Simulation summary

formula	symmetry	system	functional	remark	result
tetragonal Ga$_3$IrLa	I4mm, No. 107	-	HSE06 hybrid DFT	-	lowest optical phonon at the zone centre (negative if imaginary) 60.13 cm⁻¹
hexagonal AgCd$_5$	P$\bar{6}$m2, No. 187	-	PET-OMAD-S (machine-learned potential)	-	volume 19.7 Å³ per atom
monoclinic Se$_6$Sn$_2$Ti	C2/m, No. 12	-1.2% uniaxial deformation along [010]	r²SCAN+D3(BJ)	doubtful: the gap is so narrow that the bands may be crossed or inverted	computed smallest direct gap 0.547 eV
Ga2AlP3	I-4m2	+0.75% biaxial strain in the (001) plane	TM	-	volume 20.2 Å³ per atom